Formula  Space group  Functional  Result
La5Tl3Br  P63/mcm, hexagonal  DFT (PBE)  cell volume per atom 32.4 A^3/atom
RbHgI3  P-1, triclinic  HSE06 hybrid DFT  calculated direct gap Eg^dir 3.25 eV